First-principles data

Calculations on the (110) surface of ZrTiN2 (space group P4/mmm) (8.9 Å film) with DFT (PBE) yield a density of states within about 0.2 eV of the Fermi level of 0.501 states/eV per atom. With HSE06@PBE, we obtain for the (11-20) surface of HfSiC2 (space group R3m) (9.9 Å film) a computed band gap of 1.50 eV. Calculations on neutral In_{Sb} in tetragonal ordered InAs0.5Sb0.5 (space group #115) (pure-element reservoirs, 32-atom supercell) with PET-OMat-S (machine-learned potential) yield a formation energy of 1.26 eV. Calculations on neutral V_{Se} in hexagonal ordered W0.5Mo0.5SSe (space group #187) (24 atoms/cell) with PBE+D3(BJ) yield a mean outward shift of the defect site's first shell of neighbours of -0.050 Å and a largest shift of a host atom of 0.064 Å. With DFT (PBEsol), we obtain for neutral Al_{In} in rhombohedral ordered Sc0.4In0.2Al0.4N (space group #160) (pure-element reservoirs, 40-atom supercell) a formation energy of -2.77 eV. With PET-MAD-S 1.6 (machine-learned potential), we obtain for WMoB4 (space group R3m) a volume of 9.1 Å³/atom. Calculations on a sheet of Mg4I5Br3 (space group Cm) (2 layers) with HSE06@PBE yield a computed band gap of 4.69 eV. With DFT (PBEsol), we obtain for Ag_{Sr} in rocksalt SrO (space group #225) (25% Ag doping) (remark: doubtful) a net spin moment of the cell of 0.168 μB and a largest spin moment on one atom of 0.049 μB. With WC, we obtain for tetragonal In2WO6(001) surface (space group #136) (film thickness 14.5 Å) a computed band gap of 1.10 eV. With DFT (PBEsol), we obtain for Al_{Ge} in monoclinic GeSi2O6 (space group #5) (25% Al doping) a net spin moment of the cell of 0.999 μB and a largest spin moment on one atom of 0.151 μB. With DFT (PBE), we obtain for tetragonal InAg3 (space group #139) a formation energy of -0.04 eV/atom. Calculations on neutral V_{Te} (site 1 of 6) in a sheet of Bi3SbTe6 (20 atoms/cell) with PBEsol+D3(BJ) yield an ionization potential of 4.85 eV. Calculations on triclinic Cd3HgZn2Te6 (space group #1) with DFT (PBEsol) yield an electron effective mass of 0.04 m_e. Calculations on a two-dimensional crystal of monoclinic Hf2ZrS2Se4 (space group #8) (number of layers: 2) with PBE0@PBE yield an ionization potential of 6.43 eV. Calculations on neutral V_{Sc} (site 1 of 2) in triclinic ordered Sc0.5In0.5N (space group #2) (24 atoms/cell) with DFT-LDA (remark: doubtful: the moment doesn't fit the electron count, so bands are partly filled on this k-mesh) yield a computed widest gap near the Fermi level of 0.982 eV and a computed gap between filled and empty levels of 0.000 eV. Calculations on MnReGe2 (space group P21) with DFT (r2SCAN) yield a magnetic moment of 0.73 μB/atom. With DFT (PBE), we obtain for cubic MgLiBi(110) surface (space group #216) (film thickness 4.6 Å) (remark: doubtful: the cells may differ in a second way, such as a distortion that only some of them made, so their differences needn't come from the stated change) a mean distance to the nearest neighbour of 2.859 Å, a distance between the film's outermost nuclei of 3.080 Å and a shortest distance between two atoms of 2.855 Å. With rVV10, we obtain for tetragonal TiNbCN (space group #119) (remark: doubtful: it includes the strain energy of another functional's geometry) an energy of mixing from TiNbN2 and TiNbC2 in the P4/mmm structure of -36.25 meV/atom. Calculations on orthorhombic ordered Hf0.5Ti0.5O2(010) surface (space group #18) (film thickness 5.1 Å) with RPBE yield an ionization potential of 6.60 eV. In the lab, AlN (wurtzite, P63mc) shows a static permittivity of 9.14 (300 K, reflectivity). Calculations on rocksalt AlN with DFT (PBEsol) yield a static dielectric constant of 18.1. With DFT (PBEsol), we obtain for N_{O} (site 2 of 9) in monoclinic La5LuO9 (space group #8) (11.1% N doping) a net spin moment of the cell of 1 μB. With DFT (r2SCAN), we obtain for neutral P_{In} in orthorhombic ordered In0.5Ga0.5P (space group #31) (biaxially strained by -2.25% in the (001) plane, supercell of 32 atoms, pure-element chemical potentials) (remark: doubtful: it includes the strain energy of another functional's geometry) a formation energy of 2.64 eV. With PBE+D3(BJ), we obtain for a two-dimensional crystal of rhombohedral InSe (space group #160) (layer number N = 1) a hole mass (harmonic mean over directions) of 3.767 m_e. With r2SCAN+rVV10, we obtain for a two-dimensional crystal of monoclinic TaWMo2S8 (space group #8) (layer number N = 1) a density of states within about 0.2 eV of the Fermi level of 0.239 states/eV per atom.